Simulation summary

[HSE06 on r2SCAN geometries] underdense amorphous InGaZnO4 of density 5.24 g/cm³, O atom (bonded to 3 In at 2.07 to 2.16 Å), defect-free, quenched sample 5 (remark: such values missed their lab check; a learned potential made the glass): quadrupole coupling C_Q of ¹⁷O = 4.64 MHz
[HSE06 on r2SCAN+rVV10 geometries] tetragonal (P42/nmc) Hf0.5Zr0.5O2 with uncompensated vacancies on 3.12% of the O sites, clamped to the polar phase's (111) plane at +2% biaxial strain, in its own lowest orientation, one quasi-random Hf16Zr16O62 cell (remark: not checked against measurements; the tetragonal cell is distorted, and is tetragonal only on average): calculated band gap (counting any defect levels) = 1.91 eV
[vdW-DF2] enolic acetylacetone (acacH) on clean Rh(111), coverage 1.01 per nm², intact: shortest bond from adsorbate O to surface Rh = 2.15 Å
[DD-RSH-CAM] α-quartz SiO2 in P3221, Pb on Si's site (remark: spin-orbit coupling matters here, and is left out; a charge may not be stable; the carriers may be the host's own; the host's gap may be too wide): transition level above valence band (+2/+1) = 0.20 eV, transition level below conduction band (+2/+1) = 10.73 eV